Simulation summary

HSE06 on r2SCAN+rVV10 geometries predicts that iron substituting for titanium at the 180-degree domain wall on (110) in tetragonal PbTiO3 (a and b fixed to the SrTiO3 lattice, q = -1, defect site (0.5, 0.5, 0.5) in the paraelectric reference cell, 91 Å² of wall per defect) (remark: not checked against measurements; may not be converged with the cell's length) has an intrinsic domain-wall motion barrier (no defect) for the same wall area of 0.432 eV.
HSE06 on r2SCAN+rVV10 geometries gives the (Mn_Ti–V_O) defect associate at the 180° domain wall lying in the (100) plane of tetragonal BaTiO3 (a and b axes locked to SrTiO3, migration of a wall held planar, one defect pair per 65 Å² of wall, overall charge 0, nonpolar parent-cell positions (0.5, 0.5, 0.5) and (0.5, 0.5, 0)) (remark: not checked against measurements; may not be converged with the cell's length) an intrinsic domain-wall motion barrier (no defect) for the same wall area of 0.435 eV.
r2SCAN+rVV10 predicts that Be-for-Ga substitution at the (21-30) 180° domain wall of wurtzite-structure GaN (IDB* domain wall, kink-to-kink distance 2½ cells, step carried by the kinks already present, charge state q = -1, planar defect density of 1 per 87 Å² of wall) (remark: not checked against measurements) has an intrinsic domain-wall motion barrier (no defect) for the same wall area of 1.138 eV.
HSE06 on r2SCAN+rVV10 geometries predicts that Zr in place of Zn at the 180° domain wall on (21-30) in wurtzite ZnO (an IDB* with a kink every 2½ cells, whose step moves those kinks, charge +2, one defect per 89 Å² of wall) (remark: not checked against measurements) has an intrinsic domain-wall motion barrier (no defect) for the same wall area of 0.486 eV.